According to r2SCAN on r2SCAN+rVV10 geometries, an O atom (bonded to O and 3 Hf of the surface) of adsorbed atomic O on monoclinic HfO2 (-111) surface after fluorination (18.3 × 10¹⁴ F atoms/cm²) (coverage 0.76 per nm²) (remark: the surface is metastable, as it has a lower form; a bond of the surface opens) has a ground-state partial charge on O from Bader analysis of -0.66 e.